Crystal & Symmetry & Functional & Remark & Excess enthalpy over a mechanical mixture of C2/m Al$_{4}$SiO$_{8}$ and C2/m Ga$_{4}$SiO$_{8}$ [meV/atom] \\
\hline
Al$_{3}$GaSiO$_{8}$ & Cm & DFT-HSE06 & doubtful: it includes the strain energy of another functional's geometry & 10.40 \\